{"compound": "Na₃OCl", "space_group": "Pm-3m, #221", "system": "Se_Cl defect, on 1 of 8 sublattice sites", "method": "r2SCAN", "a-axis lattice constant [Å]": 4.470, "average distance from the dopant site to its 12 nearest neighbors [Å]": 3.093, "relative variation of the volume per atom [%]": 0.876}
{"compound": "wurtzite SiGe", "space_group": "P63mc", "method": "r2SCAN", "enthalpy of formation [eV per atom]": 0.03}
{"compound": "K₂PdC₂ (potassium palladium carbide)", "space_group": "P-3m1, #164", "system": "neutral Hᵢ defect, 30-atom simulation cell", "method": "PBEsol", "net spin magnetic moment per cell [Bohr magnetons]": 0.999, "largest single-site spin moment (m_max) [Bohr magnetons]": 0.358}
{"compound": "Cd₂Zn₂Se₃Te", "space_group": "Cm, #8", "method": "PET-OMAD-S (machine-learned potential)", "enthalpy of formation [eV per atom]": -0.52}
{"compound": "MnFe₂Al intermetallic", "space_group": "Immm, #71", "system": "Ga_Al defect, +0.75% (100) biaxial strain ({110} of the parent cubic lattice), 1 out of 8 replaced", "method": "PBEsol", "net spin magnetic moment per cell [Bohr magnetons]": 0.032, "largest single-site spin moment (m_max) [Bohr magnetons]": 2.131}
{"compound": "SnGe₂ (tin germanide)", "space_group": "P3m1, #156", "method": "r2SCAN", "average DOS within approximately ±0.4 eV of the Fermi level [states/eV per atom]": 0.057}
{"compound": "GaAl₃O₆ (gallium aluminum oxide)", "space_group": "R-3, #148", "system": "(11-20) surface plane, 7.3 Å thick film", "method": "PBE", "EA [eV]": 4.20}
{"compound": "B2 nickel monoaluminide (110)", "system": "6.1 Å thick film", "method": "PBEsol", "surface formation energy [J m-2]": 1.81}